rev-vdW-DF2 gives subsurface interstitial Cl under the Si-terminated C49-TiSi2(021) surface (axes a < c < b, 1.2 Cl atoms/nm², most stable site up to 2.37 Å deep) (remark: the real surface would probably be partly covered by its own adatoms; metastable, as a structure with a displaced host atom lies over 1 eV lower) a lowest of three vibrational eigenfrequencies with only the Cl atom free to move of 197 cm-1, a vibrational wavenumber of Cl in the frozen host (intermediate mode of three) of 275 cm-1 and a highest of the three vibrational frequencies of Cl (host atoms fixed) of 371 cm-1. rev-vdW-DF2 gives Cl adsorbed on Ta(110) (1.6 Cl/nm², most stable site) a lowest of three vibrational eigenfrequencies with only the Cl atom free to move of 97 cm-1, a vibrational wavenumber of Cl in the frozen host (intermediate mode of three) of 161 cm-1 and a highest of the three vibrational frequencies of Cl (host atoms fixed) of 236 cm-1.